First-principles data

| compound | symmetry | theory | result | expt. |
|---|---|---|---|---|
| ScHf2Cl7 | P312 | hybrid DFT (HSE06) | computed direct band gap 0.37 eV | - |
| CuSnVS4 | Imma | DFT (r2SCAN) | crystallographic density D<sub>x</sub> 4.50 g/cc; energy above the convex hull of competing phases -7 meV atom⁻¹; atomisation energy per atom 4.14 eV per atom; electronic density of states at the Fermi level N(E<sub>F</sub>) 0.19 per eV per atom | - |
| ahrensite (Fe<sub>2</sub>SiO<sub>4</sub>) | - | PBE+U | highest magnetic moment on any atom 3.46 Bohr magnetons; saturation magnetic polarisation J<sub>s</sub> 0.00 T; ferromagnetic stabilization energy relative to the lowest competing magnetic order -17 meV per magnetic atom | Fe2SiO4 (fayalite, Pnma): ordered moment 4 μB (for Fe, 10 K, M2 site, neutron diffraction) |
| NiBe3 | P4/mmm | DFT (r2SCAN) | formation energy from the elements -0.3 eV per atom | - |
| B4 MgSe | - | the RPA on the volume (on PBEsol's orbitals) | RPA equilibrium volume 26.14 Å³/atom | - |
| Mn<sub>4</sub>FeSb<sub>5</sub> | No. 20 | DFT (r2SCAN) | net spin moment 1.7 Bohr magnetons per atom | - |
| Tl4(CO3)Cl2 | Amm2 | r²SCAN+rVV10 | crystallographic density D<sub>x</sub> 7.07 g/cc; energy above the convex hull of competing phases 33 meV atom⁻¹; atomisation energy per atom 4.03 eV per atom | - |
| LiSc2Mg2Ti2C | R-3m | DFT (PBEsol) | net spin moment 0.0 Bohr magnetons per atom | - |
| SF<sub>2</sub> | No. 5 | r²SCAN+D4 | cell volume per atom 18 Å³/atom | - |
| Na<sub>4</sub>NbS<sub>2</sub>F<sub>3</sub> | No. 160 | HSE06+D3 | cell volume per atom 14 Å³/atom | - |
| Ta3Ni3BP2 | P-62m | DFT (r2SCAN) | crystallographic density D<sub>x</sub> 11.94 g/cc; energy above the convex hull of competing phases 168 meV atom⁻¹; atomisation energy per atom 6.25 eV per atom; electronic density of states at the Fermi level N(E<sub>F</sub>) 0.78 per eV per atom | - |
| RbScSe<sub>2</sub> | No. 166 | hybrid DFT (HSE06) | computed direct band gap 3.12 eV | - |